DFT results

We ran r²SCAN on Mg3Rh4Si (space group I4/mmm) and found that its absorption cross section per unit volume of a small sphere in water from 400 to 700 nm is 20 μm²/μm³ and its absorption cross section per unit volume of a small sphere in water from 700 to 1350 nm is 7.1 μm²/μm³.
We ran r²SCAN+U+rVV10 on InTiVBr6 (space group C2) and found that its mean In Bader volume is 30.4 Å3, its mean Ti Bader volume is 10.5 Å3, its mean V Bader volume is 12.2 Å3 and its mean Br Bader volume is 36.7 Å3.